| compound | symmetry | method | cV(298 K) [J g⁻¹ K⁻¹] |
|---|---|---|---|
| LiPrO2 | P21/c | DFT-r2SCAN | 0.446 |
| monoclinic Rb₃GaO₃ | C2/m, #12 | DFT-r2SCAN | 0.410 |